Within r2SCAN+rVV10, LaLuO3 perovskite ((111) epitaxial film at a biaxial misfit strain of -2%, P21/c phase) (remark: not checked against measurements) is found to have an effective coordination number (ECN) of lutetium of 6, a maximum Lu displacement from the ideal position of 0.00 Å and a maximum O displacement from the ideal position of 0.73 Å.